NbSe2 [P63/mmc], Ru substituting for Nb (site 2 of 2), 1 in 16; HISS; density of states within about 0.4 eV of the Fermi level 0.407 states/eV per atom
MoPd$_{9}$Ag$_{2}$ [P4/mmm], Ag-site Mg ($\mathrm{Mg_{Ag}}$), 1 in 4; PBEsol; substitution energy -1.81 eV
Co$_{3}$CuAl$_{4}$ [P2/m], (110) face, 4.6 Å film; r2SCAN; mean distance to the nearest neighbour 2.348 Å; distance between the film's outermost nuclei 2.711 Å; shortest distance between two atoms 2.312 Å
SnPt$_{3}$S$_{4}$Se$_{4}$ [P3m1]; HSE06+D3(BJ); calculated widest gap near the Fermi level 0.441 eV; calculated gap between filled and empty levels 0.441 eV